Simulation summary

defect chalcopyrite CdAl₂Te₄, +1% axial strain in the [100] direction
functional: MACE-MPA-0 (machine-learned potential)
volume: 34 Å3/atom

SrBiNO2 [I4/mcm]
functional: GGA-PBEsol
volume: 15 Å3/atom